{"formula": "monoclinic HfO2", "case": "Pd_Hf center, μ_tot(q = +1) = 1 μB, μ_tot(q = 0) = 0 μB", "xc": "HISS", "remark": "such values missed their lab check", "photon energy of vertical emission on electron capture at charge +1, if radiative [eV]": 4.39}